Simulation summary

Compound, Space group, System, Theory, Result
Ag2 Cd1 Ge1 S4, "I4̄2m, #121", -, PET-MAD-S 1.6+D3(BJ) (machine-learned potential), min. optical phonon freq. at Γ (imag. as negative) 30.41 cm-1
Cd2 Hg2 Se5 Zn1, "R3m, #160", -, PET-OMat-S (machine-learned potential), min. optical phonon freq. at Γ (imag. as negative) 19.81 cm-1
Al4BAs3Sb2, Cm, -, r2SCAN, min. optical phonon freq. at Γ (imag. as negative) 72.82 cm-1
As1 Ni1 S4, "C2/m, #12", -, rVV10, min. optical phonon freq. at Γ (imag. as negative) 125.3 cm-1
As2 Be2 Mg1, "P3̄m1, #164", -, PBEsol, "min. optical phonon freq. at Γ (imag. as negative) 97.13 cm-1; average κ_L at 300 K 12.25 W m-1 K-1; κ_L (⊥ c, 300 K) 13.94 W m-1 K-1; c-axis component of the lattice thermal conductivity tensor at 300 K 8.877 W m-1 K-1; average lattice thermal conductivity of the isotopically pure crystal at 300 K 12.34 W m-1 K-1"
Al2 Ga1 P2 Sb1, "Imm2, #44", -, PBEsol, min. optical phonon freq. at Γ (imag. as negative) 67.06 cm-1
Nb2 Ru3 Y1, "P4/mmm, #123", -, PBEsol, min. optical phonon freq. at Γ (imag. as negative) 75.08 cm-1; e-ph resistivity at 300 K (I ∥ ab) 64.64 μΩ cm; phonon-limited electrical resistivity ρ_c at 300 K 71.48 μΩ cm; λ 1.015; electron mean free path (EMFP) at 300 K 3.330 nm
Nb1 Ti1 V4, "F4̄3m, #216", -, PBEsol, min. optical phonon freq. at Γ (imag. as negative) 147.6 cm-1
tetragonal SrHfO₃, -, "+4.5% biaxial strain in the (100) plane, other dimensions held", PBEsol, min. optical phonon freq. at Γ (imag. as negative) -62.74 cm-1; direction-averaged optical dielectric constant 4.492; directionally averaged long-wavelength refractive index 2.119
Au3 Bi1 Te4, "C2/m, #12", on the lattice of Ag3BiTe4, PBEsol, min. optical phonon freq. at Γ (imag. as negative) -49.03 cm-1
Pt5Tl, Cmmm, -, PBEsol, min. optical phonon freq. at Γ (imag. as negative) 75.75 cm-1
Cu2 Fe1 Pd3, "P4/mmm, #123", -, r2SCAN, min. optical phonon freq. at Γ (imag. as negative) 104.5 cm-1
Ga1 Li1 S1 Se1, "I2₁2₁2₁, #24", +1.5% biaxial strain in the (001) plane, CHGNet 0.3.0 (machine-learned potential), min. optical phonon freq. at Γ (imag. as negative) 46.93 cm-1
Ga1 P1 Pd2 Sr1, "I4mm, #107", -, HSE06, min. optical phonon freq. at Γ (imag. as negative) 62.21 cm-1
NaZnTeH, R-3m, -, r2SCAN+D4, min. optical phonon freq. at Γ (imag. as negative) 42.40 cm-1; direction-averaged optical dielectric constant 5.394; directionally averaged long-wavelength refractive index 2.322; n_e − n_o -0.393
C3 Ge7, "Imm2, #44", -, PBEsol, min. optical phonon freq. at Γ (imag. as negative) 56.65 cm-1
Cd1 Mg1 Te4 Zn2, "I4̄, #82", -, r2SCAN, "min. optical phonon freq. at Γ (imag. as negative) 49.29 cm-1; average κ_L at 300 K 7.100 W m-1 K-1; κ_L (⊥ c, 300 K) 7.250 W m-1 K-1; c-axis component of the lattice thermal conductivity tensor at 300 K 6.800 W m-1 K-1; average lattice thermal conductivity of the isotopically pure crystal at 300 K 7.281 W m-1 K-1"
Ag2 Cd1 Ge1 S2 Te2, "Fmm2, #42", -, PET-MAD-S 1.6 (machine-learned potential), min. optical phonon freq. at Γ (imag. as negative) 22.59 cm-1
Fe2 Ga3 Ru1, "P4/mmm, #123", -, PBEsol, min. optical phonon freq. at Γ (imag. as negative) 108.8 cm-1
Ag1 Pt1 Ti1, "I4mm, #107", on the lattice of TiNiAg, HSE06, min. optical phonon freq. at Γ (imag. as negative) 164.1 cm-1
ScGaAl3As5, Imm2, -, SevenNet-0 (machine-learned potential), min. optical phonon freq. at Γ (imag. as negative) 42.97 cm-1
Hf2S3Se, P-3m1, -, rVV10, min. optical phonon freq. at Γ (imag. as negative) 52.66 cm-1
NaRa2O6Cl, Fm-3m, -, r2SCAN, min. optical phonon freq. at Γ (imag. as negative) 98.91 cm-1; direction-averaged optical dielectric constant 3.667; directionally averaged long-wavelength refractive index 1.915; n_e − n_o 0.000
Cu2 O1, "Pn3̄m, #224", +1.5% uniaxial strain along [110], r2SCAN, min. optical phonon freq. at Γ (imag. as negative) 71.17 cm-1
Al1 As1 Ca3 O3, "P6₃/mmc, #194", -, r2SCAN+D4, min. optical phonon freq. at Γ (imag. as negative) -199.9 cm-1; direction-averaged optical dielectric constant 5.427; directionally averaged long-wavelength refractive index 2.330
RuPt4, I4/m, -, MACE-MPA-0 (machine-learned potential), min. optical phonon freq. at Γ (imag. as negative) 92.41 cm-1
HgBe4SSe4, R3m, -, PET-OMAD-S (machine-learned potential), min. optical phonon freq. at Γ (imag. as negative) 24.36 cm-1
Si2 Te3, "R3̄m, #166", -, rVV10, min. optical phonon freq. at Γ (imag. as negative) 42.09 cm-1
Ge2 Pb1 Sn1, "Pmc2₁, #26", -, PBEsol, min. optical phonon freq. at Γ (imag. as negative) 24.59 cm-1
Cu1 Sn1, "P2₁/m, #11", -, PET-OMat-S (machine-learned potential), min. optical phonon freq. at Γ (imag. as negative) 76.07 cm-1
RbLiH2I4, I222, -, r2SCAN, min. optical phonon freq. at Γ (imag. as negative) 23.56 cm-1; direction-averaged optical dielectric constant 3.266; directionally averaged long-wavelength refractive index 1.807
Ga1 Ni2 Ta1, "P4/mmm, #123", -, PBEsol, min. optical phonon freq. at Γ (imag. as negative) 126.0 cm-1; e-ph resistivity at 300 K (I ∥ ab) 11.98 μΩ cm; phonon-limited electrical resistivity ρ_c at 300 K 14.66 μΩ cm; λ 0.423; electron mean free path (EMFP) at 300 K 7.075 nm